DFT results

We ran HSE06-D3(BJ)//r²SCAN+rVV10 on the etch step CCl4(g) → CCl2 (on 1 O) + 2 Cl (each on 1 Ti) (CCl4 breaking its C-Cl bond) on bare rutile TiO2(110) (1.15 nm² cell) (remark: not checked against measurements; sensitive to the slab's thickness) and found that its binding energy of the reactant on the surface before reaction (negative if bound) is -0.82 eV and its energy change from the separated reactants to the product is -2.81 eV.
When the etch step (*Si)2(*SiF)Si• + HCl(g) → (*Si)2(*SiF)SiCl + H(g) (the dangling bond taking Cl from HCl) on F-terminated Si(100)-(2×1) (one F per dimer atom) (simulation box with 1.18 nm² in-plane area) is calculated with HSE06-D3(BJ)//r²SCAN+rVV10 with a CCSD(T) cluster correction (remark: not checked against measurements), the initial-state adsorption energy Ead (negative for binding) is -0.27 eV, the reaction energy from separated reactants to separated products is 0.43 eV, the reaction energy from separated reactants to adsorbed products is 0.42 eV and the desorption energy E_des of the volatile product is 0.00 eV.
When the etch step CH3Cl(g) → CH3 (on 1 O) + Cl (on 2 Zn) (CH3Cl breaking its C-Cl bond) on bare a-InGaZnO₄ (periodic surface cell, 1.16 nm² in area) is calculated with rev-vdW-DF2//r²SCAN+rVV10 (remark: not checked against measurements; one patch of a glass that a learned potential made), the binding energy of the reactant on the surface before reaction (negative if bound) is -0.84 eV and the energy change from the separated reactants to the product is -2.02 eV.
We ran rev-vdW-DF2//r²SCAN+rVV10 on the reaction O-Hf(NEt2)3* + H2O → O-Hf(NEt2)2(OH)* + HNEt2 (co-reactant's ligand exchange; following O-H* + Hf(NEt2)4 → O-Hf(NEt2)3* + HNEt2; the grafted Hf is bonded to one O and one OH of the surface) on α-cristobalite SiO2(101) with 4.9 single silanols per nm² (1.63 nm² cell) (remark: not checked against measurements) and found that its pre-reaction adsorption energy, negative when bound is -0.79 eV, its reaction energy from separated reactants to separated products is -0.14 eV, its ΔE_rxn from the separated reactants to the separated products, at the most favourable site found is -0.58 eV, its reaction energy from separated reactants to adsorbed products, before desorption is -0.77 eV and its energy of desorption of the gaseous product is 0.63 eV.